1. low quartz (SiO$_2$), Sn incorporated on the Si sublattice next to F in an interstitial position, charge -1, atom: F with 1 Sn at 1.99 Å and 2 O at 2.47 to 2.57 Å, part of the defect: r2SCAN ΔSCF (remark: such values missed their lab check, which had only other elements) F 1s core-level shift with respect to F_O in the +1 charge state -7.54 eV, F 1s initial-state CLS vs. F_O (q = +1) -6.89 eV, core-hole screening contribution to the F 1s binding-energy shift with respect to substitutional F_O with charge +1 -0.65 eV